Calculated properties

the reaction ScI* → Sc* + I* on Al/Sc-terminated Al3Sc(111) precovered with 13.8 Al per nm², 1.16 nm² cell / optB88-vdW//rev-vdW-DF2 (remark: the same calculation in rev-vdW-DF2 missed its lab check on clean surfaces' barriers; the saddle has no imaginary mode on a rigid slab) / activation energy (E$_a$) relative to the adsorbed reactant state 1.17 eV / E$_a$ of the reverse step, with the products adsorbed apart as the reference 0.07 eV
bare NiAl(110), surface Ni atom (bonded to H, 6 Al and 4 Ni; level with the adsorbate-free surface's top heavy atom) beside intact adsorbed SiHMe3, coverage 1.08 per nm² / r2SCAN on r2SCAN+rVV10 geometries / ground-state Bader charge of Ni -1.41 e / q$_{Bader}$(Ni) with the core hole (hole charge included) -0.61 e
OH-terminated amorphous SiO$_2$ (4.1 OH nm⁻²), reaction C4H12NOSi* + H* → C4H13NOSi at a full inhibitor layer of bis(dimethylamino)dimethylsilane (bound by SiMe2(NMe2)2 + H* → SiC4H12N* + C2H7N; 2.1 per nm²), simulation cell cross-section 1.45 nm² / r2SCAN+rVV10 (remark: one patch of a glass that a learned potential made; the slab has a lower form) / transition-state Bader charge of the reacting Si atom 3.32 e / transition-state Bader charge of the reacting H atom 0.67 e
Si(100)-(2×1) with one Br on each dimer atom and adsorbed NH$_3$, 0.85 intact molecules per nm² / r2SCAN+rVV10 / sum of the net atomic Bader charges over the adsorbate 0.00 e / E$_{vac}$(after adsorption) − E$_{vac}$(before adsorption) -0.09 eV
a-In–Ga–Zn–O with cation ratio In:Ga:Zn = 2:1:2, O atom (neighbours In at 2.03 Å (which has 4 O), In at 2.12 Å (5 O), In at 2.25 Å (5 O), In at 2.30 Å (6 O); 1.85 Å from the defect) at an O vacancy (charge +2; the missing O was bonded to 2 In and 1 Zn; nearest metals In at 2.3 Å, In at 2.4 Å, Zn at 2.8 Å, In at 2.8 Å and In at 3.1 Å) / DFT-r2SCAN (remark: not checked against measurements; a learned potential made the glass; without the cell's charged background, about 0.2 eV higher per unit of positive charge; with the core hole its sign may differ) / initial-state oxygen 1s core-electron binding energy minus its mean value in the film without defects 0.85 eV / O 1s binding energy shift in the initial-state approximation, relative to the same atom without the defect 0.70 eV
gas-phase negative ion formation via e⁻ + ReH$_4$ → ReH$_3$ + H⁻ / B2GP-PLYP-D3(BJ)//ωB97X-D3(BJ) (remark: not checked against measurements; a ground state's spin is unsure) / thermochemical threshold E$_{th}$(0 K) 2.29 eV
vacuum-separated ZrO$_2$ (011) slab containing 8 cation planes and constructed from the non-centrosymmetric orthorhombic structure (space group Pca2_1), polarization axis c, -1.5% applied biaxial strain, 1 OH⁻ bound to the positively poled surface and as many H⁺ to the negatively poled one per 37 Å² cell / one-shot HSE06 on r2SCAN+rVV10 orbitals and geometries (remark: not checked against measurements; sensitive to the arrangement of H; the k-mesh can miss a band edge) / ionisation energy of the positively polarised face 7.62 eV / ionization potential of the negatively polarized surface 6.74 eV / electron affinity (positive polarization face) 2.45 eV / electron affinity of the negative polar surface 1.57 eV / calculated bandgap (counting any surface states) 5.17 eV
W(110) with adsorbed BF$_3$ and no other surface species or termination layer, 0.88 intact molecules per nm² / vdW-DF2 (remark: the same calculation in r2SCAN+rVV10 missed its lab check) / E$_{ad}$ (negative values indicate attraction to the surface) -0.20 eV